Simulation summary

zinc-blende GaAs in F-43m, interstitial B, charge -1, no free-carrier scattering, 1e20 defects/cm³ by HSE06 (partly with r2SCAN force constants) + T-matrix and Boltzmann transport (remark: the same calculation in r2SCAN missed its lab check on dopants that give free carriers; the defect's scattering is probably a little low; from a small supercell, whose images affect the defect strongly) → κ_L (300 K, boundary MFP 20 nm) 4.55 W/(m·K), κ_L (300 K, boundary MFP 100 nm) 7.32 W/(m·K), κ_L (300 K, boundary MFP 1000 nm) 10.9 W/(m·K)
a-In-Ga-O (cation ratio In:Ga = 2:1), O atom (of a hydroxyl; neighbours Ga at 1.91 Å (which has 5 O), Ga at 2.08 Å (5 O), In at 2.52 Å (6 O); H at 0.978 Å; 0.98 Å from the defect) at interstitial H (charge +1; as a hydroxyl; nearest metals Ga at 2.4 Å, In at 2.4 Å, Ga at 2.6 Å, Ga at 2.6 Å and In at 2.8 Å) by r2SCAN with a full core hole (remark: such values missed their lab check; a learned potential made the glass; includes a lasting rearrangement of the glass) → O K-edge onset energy relative to that of the same atom in the defect-free cell 1.70 eV, defect-induced shift of the same atom's O K-edge absorption centroid 0.98 eV
tetragonal strontium titanate, cadmium incorporated on the titanium sublattice, spin state with total moment 1 μB for defect charge -1 and 0 μB for defect charge -2 by DD-r2SCAN + one-dimensional multiphonon theory with HSE06 coupling (remark: one charge is never the lowest (negative U); depends on the cell's size; may include a distortion of the host itself; such values missed their lab check badly, and real capture can be far faster) → direct multiphonon-emission cross section for conduction-band electron capture at room temperature, q = -1 2.5e-21 cm²
bond-breaking step Ti(CH2)Cl3* → TiCl3* + CH2* on C54-TiSi2(131) (a < b < c) terminated in Si/Ti by r2SCAN+rVV10//rev-vdW-DF2 (remark: this method puts whole depositions too far uphill) → reaction energy for separately adsorbed reactants and products -0.63 eV
β-silicon nitride, antisite silicon on the nitrogen sublattice adjacent to carbon incorporated on the nitrogen sublattice, charge -1, spin 1/2, on the N site with 3 Si at a mean 1.73 Å and the N site with 3 Si at a mean 1.73 Å, about C1 symmetry, nucleus: Si with 4 N at 1.69 to 1.74 Å, 3.05 Å from the atom with the most spin by HSE (remark: this charge is never the stable one) → local spin population from Voronoi analysis 0.011 electrons, s-projected spin magnetization within the atom's PAW sphere 0.005 electrons, integrated p spin density inside the atomic PAW sphere 0.006 electrons
wurtzite ZnO doped with 25% Be on the cation sites, (0001)-oriented film at 0% biaxial strain, single Zn36Be12O48 special quasirandom structure, lowest unconstrained polarization-switching path found for 48 formula units by GGA-PBEsol (remark: not checked against measurements) → energy barrier for polarization reversal 46.9 meV per formula unit
a-InGaZnO4 (cooling rate 270 K/ps), Zn atom (with a share of the trapped electrons; neighbours O at 1.91, 1.94 and 2.07 Å; nearest metal In at 2.66 Å; 1.99 Å from the defect) at an O vacancy with one H 3.5 Å away (charge -1; as H on metal; the missing O was bonded to 1 In and 3 Zn; the metals nearest to the vacant site are In at 1.6 Å, In at 1.8 Å, Zn at 2.0 Å, Zn at 3.6 Å and In at 3.9 Å) by HSE06 on r2SCAN geometries (remark: such values missed their lab check; a learned potential made the glass; metals trap two of the electrons, and in HSE06 such forms are almost never as stable as charge +1; includes a lasting rearrangement of the glass; the sign means little, as η is near 1) → ⁶⁷Zn NMR quadrupolar coupling parameter C_Q -16.2 MHz, electric field gradient asymmetry parameter 0.95
wurtzite ZnO in P63mc, Ag on Zn's site next to In on Zn's site, charge +1, spin 1/2, about C1 symmetry, nucleus: O with 4 Zn at 1.97 to 2.01 Å, 3.06 Å from the atom with the most spin by HSE → integrated p spin density inside the atomic PAW sphere 0.011 electrons